DFT results

Formula & Space group & System & Theory & Remark & Result \\
\hline
Lu$_2$CoGa$_8$ & #123 & - & PBE & - & maximum site-projected spin moment 0.000 Bohr magnetons \\
ZrPtGe$_2$Si$_2$ & #5 & - & r2SCAN+rVV10 & - & density of states within about 0.2 eV of the Fermi energy 0.480 states/eV per atom \\
PbSnSTe & #25 & biaxial ε$_∥$ = -1.5%, (001) plane & PBE & - & energy relative to the unstrained structure 3.525 meV/atom; mean in-plane stress σ$_∥$ (positive = tensile) -1.193 GPa \\
CrPAs & C2/m & - & PBEsol & - & density of states within about 0.2 eV of the Fermi energy 0.266 states/eV per atom \\
BaSrHfSnO$_6$ & #47 & under uniaxial strain of +0.8% in the [010] direction & LDA & doubtful & m$_h$* (harmonic average over directions) 1.134 m_0 \\
wurtzite GaAs & - & - & PBE+D3(BJ) & - & total energy per atom referenced to the zinc-blende (B3) structure 12.20 meV/atom \\
Mg$_2$CdPAs & #156 & - & PET-OMAD-S (machine-learned potential) & - & bulk elastic modulus 60 GPa \\
PbGe3 & P3m1 & - & PET-OMat-S (machine-learned potential) & - & bulk elastic modulus 44 GPa \\
In$_4$As$_3$P & #215 & - & PET-OMAD-S (machine-learned potential) & - & cell volume per atom 27.5 Å³/atom \\
SnGeS$_2$ & #26 & - & HSE06 & doubtful: it includes the strain energy of another functional's geometry & configurational energy (Pmn21 ordering taken as zero) -2.984 meV/atom \\
hexagonal GeSb$_4$Te$_7$ & - & biaxial ε$_∥$ = -2.4%, (0001) plane & rVV10 & - & calculated E$_g$^dir 0.241 eV \\
CdH$_2$ & #225 & - & SCAN & - & density of states within about 0.2 eV of the Fermi energy 0.269 states/eV per atom; mean Fermi velocity ⟨v$_F$⟩ 4.679 10⁵ m/s \\